DFT results

InAs, Er on the In site, neutral charge state, defect density 1×10²⁰ cm⁻³
functional: PBEsol (partly with r2SCAN force constants) + T-matrix and Boltzmann transport
remark: the same calculation in r2SCAN missed its lab check; the host's gap nearly or wholly closes in this functional
average inverse relaxation time for phonon-defect scattering at 0.5 THz (force-constant change ΔK only): 0.37 ns⁻¹
average inverse relaxation time for phonon-defect scattering at 1 THz (force-constant change ΔK only): 21 ns⁻¹
average inverse relaxation time for phonon-defect scattering at 1.5 THz (force-constant change ΔK only): 45 ns⁻¹
average inverse relaxation time for phonon-defect scattering at 2 THz (force-constant change ΔK only): 23 ns⁻¹

2H-WSe2 (P63/mmc) with P on 6.25% of the Se sites (2.0×10²¹ cm⁻³), bulk layered crystal, periodic array of neutral dopants, at the undoped r2SCAN+rVV10 lattice, no spin-orbit coupling
functional: r2SCAN on r2SCAN+rVV10 geometries
remark: not checked against measurements
ΔE_V on doping (host-core aligned): 0.344 eV
spectral weight retained by the valence band edge: 77 %
P character at the top of the valence band: 14 %
CBM energy of the doped crystal relative to the pristine CBM, after alignment at the host cores: 0.073 eV
conduction-band-edge spectral weight after doping: 95 %
phosphorus character of the conduction band edge: 0.8 %

N in place of one Si atom 5.0 Å below the Si/Ti-terminated TiSi(210) surface, axes b < c < a
functional: BEEF-vdW on rescaled rev-vdW-DF2 geometries
remark: the same calculation in rev-vdW-DF2 missed its lab check on pure metals
ΔE_sub (N from NH3(g) − 3/2 H2(g), Si to Si(s)): 1.61 eV

amorphous Si3N4 with 4.3 NH2 and 4.3 NH per nm², reaction [C5H7O2]* + RuCpEt(CO)2 → [C5H7O2]Ru(C5H5)Et(CO)* + CO (RuCpEt(CO)2 = dicarbonyl(cyclopentadienyl)(ethyl)ruthenium) at a full inhibitor layer of acetylacetone (enol) (bound by Hacac + NH2* → C5H7O2* + NH3; 3.4 per nm²), less one molecule per cell,, 1.16 nm² cell
functional: optB88-vdW//r2SCAN+rVV10
remark: not checked against measurements; its edge-sharing tetrahedra may be unusually reactive; one patch of a glass that a learned potential made; the slab has a lower form
ΔE_r for forming the adsorbed products from the non-interacting reactants: 0.68 eV

SiH3⁻ + Zn DEA channel of gaseous Zn(SiH3)
functional: ωB97M-V//ωB97X-D3(BJ)
remark: not checked against measurements
E_th (thermochemical, 0 K): -0.82 eV

vapor-phase conversion of Co(CO)3 into Co(C2H5)I(CO)3 via CH3CH2I oxidative addition
functional: transition-state theory with Eckart tunneling on PBE0-D3(BJ)//ωB97X-D3(BJ)
remark: the same calculation in ωB97M-V missed its lab check on rates; may be far slower at low pressure; backside and radical paths weren't searched
log10 of the high-pressure-limit rate constant (cm³ molecule⁻¹ s⁻¹) at 100 °C: -22.3
log10 of the high-pressure-limit rate constant (cm³ molecule⁻¹ s⁻¹) at 200 °C: -20.7
log10 of the high-pressure-limit rate constant (cm³ molecule⁻¹ s⁻¹) at 300 °C: -19.6
log10 of the high-pressure-limit rate constant (cm³ molecule⁻¹ s⁻¹) at 400 °C: -18.8

reaction AlCl3(g) → 1/2 [AlCl3]2(g)
functional: r2SCAN+rVV10//rev-vdW-DF2
remark: this method missed its lab check, putting depositions too far uphill
ZPE-uncorrected reaction energy (electronic energies only): -0.72 eV
Δ_rG at 200 °C, p_i = 1 bar for every gas: -0.30 eV
Δ_rG at 300 °C, p_i = 1 bar for every gas: -0.23 eV
Δ_rG at 400 °C, p_i = 1 bar for every gas: -0.15 eV

gas-phase electron-impact dissociative ionization CF3COOH + e⁻ → OH⁺ + CF3CO + 2e⁻, parent molecule: trifluoroacetic acid
functional: PBE0-D3(BJ)//ωB97X-D3(BJ)
E_th (thermochemical, 0 K): 17.59 eV

Ge(GeH3)2F-GeH3 + F⁻ reaction in water (Ge-Ge cleavage, Ge cluster model), 3 added explicit waters, c(etchant) = 1 mol/L, along the associative path
functional: PBE0-D3(BJ)/SMD//B3LYP-D4
remark: this method missed its lab check; the change with temperature is unreliable; ωB97M-V's barriers for Ge and SiGe are far above those from measured etch rates
log₁₀(k_TST/s⁻¹) per bond (80 °C, [etchant] = 1 M): -8.9

isolated TiO2(100) slab of 6 cation layers cleaved from bulk anatase (I41/amd), bare surfaces
functional: PBEsol on r2SCAN+rVV10 geometries
remark: not checked against measurements
γ_surf (mean of both faces): 0.67 J/m^2
magnitude of the vacuum-level step across the film: 0.00 eV

a single Ag adatom on θ-TaN(0001), with a full layer of NH in the places of the next N, unreacted with the surface
functional: DFT (PBEsol)
remark: the same calculation in r2SCAN+rVV10 missed its lab check; an idealized termination
single-atom adsorption strength relative to the gas-phase atom (higher = more strongly bound): 0.51 eV

bare Co(0001) surface, ordered monolayer of the thiol C2H6S (R-SH → RS* + ½ H2, R = ethyl), 5.44 molecules/nm², 2 per cell
functional: optB88-vdW on rev-vdW-DF2 geometries
remark: not checked against measurements; noisy by about 0.05 eV
bare-surface work function Φ_0: 5.22 eV